First-principles data

r2SCAN gives As substituting for Si at the Σ5 (310)[001] symmetric tilt grain boundary in diamond-cubic Si (substituting for Si 1.9 Å from the boundary plane, charge +1, one solute atom per 0.94 nm²) (remark: not checked against measurements; no finite-size charge correction) a segregation energy from a substitutional site in bulk Si (negative if bound) of -0.14 eV.